Computed values

magnetite (iron(II,III) oxide), under an applied pressure of 10 GPa
functional: PBEsol
remark: doubtful: the run may have ended in a false, metastable or unconverged electronic or spin state
net magnetic moment: 0.9 μB per atom
measured: Fe3O4 (Fd-3m) at ambient pressure: saturation moment per atom = 0.586 μB (approximate)

tetragonal FeCo
functional: mBEEF
net magnetic moment: 2.4 μB per atom
measured: FeCo (phase not stated): saturation moment per atom = 2.4 μB (293 K)

FeIr4 (I4/m)
functional: LDA
remark: not the ground state
net magnetic moment: 0.5 μB per atom

DyRuAsO (P4/nmm)
functional: r²SCAN
net magnetic moment: 1.2 μB per atom